rev-vdW-DF2//r²SCAN+rVV10 run on SiO2(0001) (α-quartz, 9.7 geminal SiOH/nm²), etch step (*O)2SiCl2 + HCl(g) + H2O(g) → (*O)SiCl3 + *OH + H2O(g) (HCl breaking the Si-O back bond, with H2O as the proton's relay), 1.44 nm² cell (remark: r2SCAN+rVV10 missed its lab check on barriers; a lower path may exist) finished: barrier height relative to the separated reactants = 1.16 eV, backward barrier from the surface-bound products = 1.17 eV